Computed values

compound, space group, system, functional, remark, result
Zr2Co2Ni, Immm, "+1.6% biaxial strain in the (001) plane, other dimensions held", EAM (force field), -, ΔE vs. the undeformed cell 7.564 meV atom⁻¹; average in-plane stress (tensile positive) 4.841 GPa
C3H5N9, P-1, +1% biaxial strain in the (001) plane, rVV10, -, ΔE vs. the undeformed cell 0.291 meV atom⁻¹; average in-plane stress (tensile positive) 0.432 GPa
FeCoPtNi, P2/m, +2% biaxial strain in the (100) plane, EAM (force field), -, ΔE vs. the undeformed cell 9.199 meV atom⁻¹; average in-plane stress (tensile positive) 6.055 GPa
rhombohedral In3Al4AsBi6, R3m, "+1.6% uniaxial strain along [0001], other dimensions held", GAM, -, ΔE vs. the undeformed cell 1.645 meV atom⁻¹; tension-positive uniaxial stress 0.906 GPa
rhombohedral Ga4In3P5As2, R3m, +3% biaxial strain in the (0001) plane, r²SCAN, -, ΔE vs. the undeformed cell 19.73 meV atom⁻¹; average in-plane stress (tensile positive) 4.299 GPa
hexagonal Hf4C2AsSe, P-6m2, -1.5% biaxial strain in the (0001) plane, SevenNet-0 (machine-learned potential), -, ΔE vs. the undeformed cell 5.410 meV atom⁻¹; average in-plane stress (tensile positive) -3.651 GPa
monoclinic IrRhSi2, P2_1/m, +0.5% biaxial strain in the (010) plane, r²SCAN, -, ΔE vs. the undeformed cell 0.712 meV atom⁻¹; average in-plane stress (tensile positive) 1.626 GPa
double perovskite Cs2NaYbCl6, -, +2.4% biaxial strain in the (001) plane, HSE, doubtful: two programs disagree under PBEsol, ΔE vs. the undeformed cell 3.575 meV atom⁻¹
trigonal TiPt2S2Se4, P-3m1, -2% biaxial strain in the (0001) plane, r2SCAN+D3(BJ), -, ΔE vs. the undeformed cell 8.295 meV atom⁻¹; average in-plane stress (tensile positive) -3.197 GPa
trigonal Pb3Sn3S4Se2, P3m1, -1% uniaxial strain along [11-20], r²SCAN, "doubtful: the cells may differ in a second way, such as a distortion that only some of them made, so their differences needn't come from the stated change", ΔE vs. the undeformed cell -0.891 meV atom⁻¹
trigonal Hg6S4SeTe, P3m1, "-3% uniaxial strain along [11-20], other dimensions held", PET-OMat-S (machine-learned potential), -, ΔE vs. the undeformed cell 5.148 meV atom⁻¹; tension-positive uniaxial stress -1.903 GPa
monoclinic AuZn5, P2_1/m, -0.75% biaxial strain in the (010) plane, PET-OMat-S (machine-learned potential), -, ΔE vs. the undeformed cell 0.441 meV atom⁻¹; average in-plane stress (tensile positive) -0.585 GPa
tetragonal Hf5Cd4Al, P4/mmm, +1% biaxial strain in the (001) plane, GGA-PBEsol, doubtful, ΔE vs. the undeformed cell 1.298 meV atom⁻¹
PdNi7Si8, Cm, "+2% biaxial strain in the (010) plane, other dimensions held", MACE-MPA-0 (machine-learned potential), -, ΔE vs. the undeformed cell 10.57 meV atom⁻¹; average in-plane stress (tensile positive) 6.442 GPa
trigonal PbZn7O8, P3m1, +4.5% biaxial strain in the (0001) plane, PET-OMAD-S (machine-learned potential), -, ΔE vs. the undeformed cell 27.33 meV atom⁻¹; average in-plane stress (tensile positive) 7.338 GPa
tetragonal La2NiO4, I4/mmm, "+2% biaxial strain in the (001) plane, other dimensions held", MACE-MPA-0 (machine-learned potential), -, ΔE vs. the undeformed cell 10.14 meV atom⁻¹; average in-plane stress (tensile positive) 5.646 GPa